We ran HSE06 on Ni3Pt5Si4 [C2] and found that its computed E_gap is 0.00 eV.

When AgAl4Au3O8 [R-3m, no. 166] is calculated with PBEsol, the computed E_gap is 0.83 eV.

When HgPb2SSe2 [Cmc21, no. 36] is calculated with HSE06, the computed E_gap is 0.80 eV.

When MnCo3Fe2Ni2 [P-4m2] is calculated with HSE06 (remark: not the ground state), the computed E_gap is 0.00 eV.

We ran M06-SX on C4H8N2S2 [C2/c, no. 15] and found that its computed E_gap is 5.16 eV.

When BaCl10Ga2Sr [Imm2, no. 44] is calculated with HSE06, the computed E_gap is 3.79 eV.

We ran PBEsol on Ag3Cd2AsO6 [C2/m] (+3.6% shear strain between [010] and [100]) and found that its computed E_gap is 0.00 eV.

When C2F2O4Xe [C2/m, no. 12] ((100) biaxial strain, ε∥ = -4.5%, ε⊥ = 0) is calculated with HSE06+D3(BJ), the computed E_gap is 5.41 eV.

When Sn3GeSi2 [I-4m2] is calculated with r²SCAN, the computed E_gap is 0.51 eV.

When AlAs7B6 [R3, no. 146] is calculated with HSE06, the computed E_gap is 1.83 eV.

When Ba3Se4Zn [R-3c, no. 167] (+1.6% axial strain along [0001] at fixed cross-section) is calculated with TASK, the computed E_gap is 3.18 eV.

We ran HISS on MnNi7 [P-6m2, no. 187] and found that its computed E_gap is 0.00 eV.

We ran r²SCAN on ScFe5 [P6/mmm] (+4.5% shear strain between [1-100] and [11-20]) and found that its computed E_gap is 0.00 eV.

We ran HSE06+D3 on SO2Cl2 [Fdd2] (at 1 GPa) and found that its computed E_gap is 5.89 eV.

We ran mBEEF on Ni3Pt2Si4 [P3m1, no. 156] and found that its computed E_gap is 0.00 eV.

We ran r²SCAN on Mn2Ni5Si [Pbam] and found that its computed E_gap is 0.00 eV.